non-crystalline InGaZnO4, O atom (of a hydroxyl; neighbours Ga at 1.95 Å (which has 4 O), In at 2.31 Å (5 O), In at 2.37 Å (5 O); H at 0.983 Å; 0.98 Å from the defect) at interstitial H (charge +1; as a hydroxyl; nearest metals Ga at 2.4 Å, Ga at 2.6 Å, In at 2.7 Å, In at 2.8 Å and In at 2.8 Å) by r2SCAN meta-GGA (remark: such values missed their lab check; a learned potential made the glass) -> quadrupole coupling C_Q of ¹⁷O -4.62 MHz, field-gradient asymmetry η 0.78
hydroxylated m-HfO2(-111) with terminal and bridging OH coverages of 2.3 and 2.3 nm⁻², C atom (in C2F3O2; bonded to 3 F and C) of reacted CF3COOH (split into C2F3O2 (on Hf) and H (on O)), adsorbed at a surface density of 0.76 × 10¹⁴ per cm² by HSE06 ΔSCF on r²SCAN+rVV10 geometries (remark: not checked against measurements; other products may be lower) -> core-level C 1s binding-energy shift (relative to C bonded to 3 F and C in gaseous CF3COOH) -1.38 eV
gas-phase reaction Ga(SiH3)Cl2 → GaCl2 + SiH3 by r²SCAN-D4//PBE0-D3(BJ) (remark: not checked against measurements) -> bond dissociation enthalpy at 298 K 268.2 kJ/mol
AlCl3 at the α-quartz SiO2(0001) surface, F density 9.7 per nm², undissociated, 0.70 molecules/nm² by rev-vdW-DF2//r²SCAN+rVV10 (remark: not checked against measurements) -> adsorption energy (against half a free Al2Cl6 molecule) 0.12 eV
amorphous TiO2 with 4.1 OH per nm², reaction O-H* + Ru(tmm)(CO)3 → O-Ru(CO)3(tmm·H)* (Ru(tmm)(CO)3 = tricarbonyl(trimethylenemethane)ruthenium) at a full inhibitor layer of trimethoxy(propyl)silane (bound by Si(nPr)(OMe)3 + H* → SiC5H13O2* + CH4O; 2.0 per nm²), less one molecule per cell,, 1.46 nm² cell by r²SCAN+rVV10 (remark: one patch of a glass that a learned potential made) -> Bader charge of the reacting O atom at the transition state -1.20 e, Bader charge of the reacting H atom at the transition state 0.60 e, Bader charge of the reacting Ru atom at the transition state 0.96 e, Bader charge of the reacting C atom at the transition state -0.13 e
hydrogenated amorphous silicon carbonitride (SiCN:H) with 39% H (modelled as Si36N22C28H54), reaction Si-N + HF → Si-F + H-N of one molecule with one Si-N bond, at one 1.77 Å bond picked for a low transition state, with the attacked Si bonded to 1 H and 3 N, and the leaving N to 1 H and 2 Si at angles of 114° and 126° to the bond, with the molecule beside it, before it reacts by r²SCAN+rVV10 (remark: the glass is a bond-switching model) -> distance from the attacked Si to the leaving N 1.81 Å, distance from the attacked Si to the molecule's F 3.38 Å, distance from the molecule's F to the transferred H 1.00 Å, distance from the leaving N to the transferred H 1.60 Å
the reaction Ru(tmm)(CO)3(g) → Ru(s) + 2 C2H2(g) + 3 CO(g) + H2(g), tmm: trimethylenemethane by ωB97M(2) with measured sublimation enthalpies (remark: the same calculation in ωB97M-V missed its lab check) -> reaction enthalpy at 298 K 5.89 eV
gas-phase reaction SeMe(OH) → SeMe + OH by a collision-limit estimate on ωB97M(2)//PBE0-D3(BJ) (remark: not checked against measurements) -> log10 of an upper bound on the high-pressure rate constant in s⁻¹ (200 °C) -12.9, log10 of an upper bound on the high-pressure rate constant in s⁻¹ (300 °C) -7.7, log10 of an upper bound on the high-pressure rate constant in s⁻¹ (400 °C) -4.0